Computed values

Formula & System & Functional & Remark & Ni-H separation at the saddle point for the dissociating bond [Å] & H–H separation in the transition state for the incipient bond [Å] & Total net Bader charge of the adsorbed species in the TS geometry [e] & ΔE_ZPE‡ for the forward reaction [eV] \\
\hline
reaction NiH(tmeda)Cl* + H* → Ni(tmeda)Cl* + H2* on Al-terminated NiAl(100) & tmeda: tetramethylethylenediamine & rev-vdW-DF2 & the saddle has no imaginary mode on a rigid slab & 2.83 & 0.85 & -2.21 & -0.06 \\